Computed values

compound	space group	case	experiment	functional	remark	result
TiNi<sub>3</sub>Zn<sub>2</sub>	P-3m1	Mg<sub>Zn</sub> center (site 1 of 3), 1/12 substitution	-	r2SCAN meta-GGA	-	density of states within about 0.4 eV of the Fermi energy 0.665 states/eV per atom
InAuZrTe<sub>3</sub>	-	slab model of the (010) surface, ~8 Å thick, indexed on the ordered crystal's axes, outermost In replaced by Ag	-	r2SCAN meta-GGA	-	vacuum work function 4.2 eV
Ti<sub>2</sub>ZnSn	I4/mmm	(100)-oriented surface, 6.0-Å-thick slab	-	HSE06 hybrid DFT	-	vacuum work function 3.9 eV
ordered Cd<sub>0.875</sub>Hg<sub>0.125</sub>Se	P3m1	Sb<sub>Se</sub> center (site 4 of 8), 1/24 substitution	-	r2SCAN meta-GGA	-	lattice parameter along the a axis 4.344 Å; unit-cell parameter c 28.54 Å; doped-site bond distance d<sub>avg</sub>, averaged over the 4 nearest neighbours 2.730 Å; volume change per atom 0.683 %
rhombohedral IGZO	R3m	boron substituting for zinc, 1-in-4 replacement	-	r2SCAN+rVV10	-	energy of substitution 0.2 eV
Nb<sub>2</sub>Mo<sub>2</sub>S<sub>7</sub>Se	Pm	Br<sub>S</sub> center (site 2 of 7), 1/14 substitution	-	HSE06+D3(BJ)	-	density of states within about 0.4 eV of the Fermi energy 0.249 states/eV per atom
Sr<sub>2</sub>GdRuO<sub>6</sub>	P2<sub>1</sub>/c	neutral V<sub>Ru</sub> center, 40-atom cell, μ<sub>i</sub> = μ<sub>i</sub>(pure element)	-	DFT (PBEsol)	not the ground state	defect formation enthalpy ΔH<sub>f</sub> 7.8 eV
hafnium tungstate	P-3m1	-	-	HSE06 hybrid DFT	-	calculated largest E<sub>g</sub> near the Fermi energy 5.239 eV; calculated HOMO-LUMO gap 5.239 eV
VCoAs	Pnma	(001) surface, 10.3 Å film	-	DFT-LDA	doubtful: it includes the strain energy of another functional's geometry	surface energy γ 2.5 J m-2
zinc metatitanate	P-1	(010)-oriented surface, 9.7-Å-thick slab	-	SevenNet-l3i5 (machine-learned potential)	-	surface energy γ 0.5 J m-2
SrScAgSSe<sub>2</sub>	Cmcm	-	-	r2SCAN+D3(BJ)-ATM	-	average electron effective mass 0.75 m0
Ca2TaNb3Ru6	I4mm	-	-	HSE12s	-	calculated energy gap 0.0 eV
Al<sub>2</sub>V<sub>2</sub>O<sub>7</sub>	C2/c	neutral Vac<sub>V</sub> center, periodic cell with 44 atoms	-	r2SCAN50	doubtful	calculated largest E<sub>g</sub> near the Fermi energy 5.181 eV
Ba<sub>2</sub>MnZn<sub>2</sub>As<sub>2</sub>O<sub>2</sub>	I4/mmm	-	-	HSE06 hybrid DFT	-	density of states within about 0.4 eV of the Fermi energy 0.037 states/eV per atom; spin polarisation near the Fermi level 43.64 %; maximum local spin moment 4.244 μ_B
Zr<sub>4</sub>Ta<sub>2</sub>C<sub>5</sub>	C2/m	(010)-oriented surface, 9.7-Å-thick slab	-	MS0	doubtful: it includes the strain energy of another functional's geometry	surface energy γ 3.9 J m-2
ScHf<sub>2</sub>NbO<sub>8</sub>	I-4	neutral V<sub>Hf</sub> center (4-fold site), periodic cell with 24 atoms	-	DFT (PBEsol)	-	M<sub>tot</sub> per cell 4 μ_B; maximum local spin moment 0.622 μ_B
Nb<sub>2</sub>CuZn<sub>3</sub>	P6<sub>3</sub>/mmc	-	-	r2SCAN+rVV10	-	heat of formation -0.2 eV per atom
IrSn<sub>2</sub>	Fm-3m	(311)-oriented surface, 7.7-Å-thick slab	-	r2SCAN meta-GGA	-	mean nearest-neighbour distance 2.652 Å; geometric slab thickness excluding atomic radii 6.613 Å; minimum interatomic distance 2.608 Å
Hf<sub>3</sub>Zr<sub>2</sub>Se<sub>6</sub>Te<sub>4</sub>	P3m1	neutral Se<sub>Te</sub> center (site 1 of 4), periodic cell with 45 atoms	-	rVV10	-	density of states within about 0.4 eV of the Fermi energy 0.252 states/eV per atom
GaAs	P42/mnm	(100) surface, 17.3 Å film	GaAs (F-43m): ionisation energy 5.4 eV (single crystal, (100) face, 298 K, photoemission yield spectroscopy)	SCAN+rVV10	-	IP 5.2 eV
TiNb3Co8	P3m1	Ta substituting for Nb (next to 12 Co and 4 Nb), 1 in 9	-	BEEF-vdW	doubtful: it includes the strain energy of another functional's geometry	energy of substitution -0.1 eV
Fe<sub>3</sub>Pt<sub>2</sub>Ni<sub>3</sub>	Pmmm	neutral Fe<sub>Pt</sub> center, periodic cell with 32 atoms	-	r2SCAN meta-GGA	-	density of states within about 0.4 eV of the Fermi energy 0.612 states/eV per atom; spin polarisation near the Fermi level -55.93 %; M<sub>tot</sub> per cell 51.59 μ_B; maximum local spin moment 3.308 μ_B
Fe7Rh	R-3m	neutral Rh vacancy, 32-atom cell	-	r2SCAN+rVV10	-	density of states within about 0.4 eV of the Fermi energy 0.667 states/eV per atom; spin polarisation near the Fermi level -57.46 %; M<sub>tot</sub> per cell 79.87 μ_B; maximum local spin moment 2.988 μ_B
PdNi6	I4/mmm	Au substituting for Ni (site 2 of 3), 1 in 30	-	N12	-	density of states within about 0.4 eV of the Fermi energy 1.557 states/eV per atom; spin polarisation near the Fermi level -58.08 %; M<sub>tot</sub> per cell 17.41 μ_B; maximum local spin moment 0.610 μ_B
SrPdAl<sub>3</sub>	I4mm	(100)-oriented surface, 13.0-Å-thick slab	-	HSEsol	doubtful: it includes the strain energy of another functional's geometry	surface energy γ 1.2 J m-2
TlInTiF<sub>6</sub>	Cm	-	-	r2SCAN meta-GGA	-	minimum interatomic distance 1.843 Å
La4SnPbGe4	P4/m	-	-	revTPSS	doubtful: it includes the strain energy of another functional's geometry	mixing energy relative to La<sub>2</sub>SnGe<sub>2</sub> and La<sub>2</sub>PbGe<sub>2</sub> in the P4/mbm structure 1.509 meV/atom
Cr<sub>2</sub>Ir	Fd-3m	neutral V<sub>Ir</sub> center, periodic cell with 24 atoms	-	r2SCAN-L	-	density of states within about 0.4 eV of the Fermi energy 0.829 states/eV per atom
Ir<sub>2</sub>Ni	I4/mmm	(001)-oriented surface, 5.4-Å-thick slab	-	r2SCAN meta-GGA	-	mean nearest-neighbour distance 2.550 Å; geometric slab thickness excluding atomic radii 3.385 Å; minimum interatomic distance 2.550 Å
Zr<sub>3</sub>TiSb<sub>2</sub>As<sub>2</sub>	P3m1	neutral Ti<sub>As</sub> center (next to 3 Ti and 3 Zr), periodic cell with 32 atoms	-	HSE06 hybrid DFT	-	density of states within about 0.4 eV of the Fermi energy 0.437 states/eV per atom
Si<sub>3</sub>As<sub>4</sub>	P-43m	-	-	PBE0@PBE	-	calculated largest E<sub>g</sub> near the Fermi energy 1.530 eV; calculated HOMO-LUMO gap 1.530 eV
Sc<sub>2</sub>ZnO<sub>4</sub>	R3m	neutral V<sub>Sc</sub> center (6-fold site), periodic cell with 28 atoms	-	DFT (PBEsol)	-	calculated largest E<sub>g</sub> near the Fermi energy 3.359 eV; calculated HOMO-LUMO gap 0.000 eV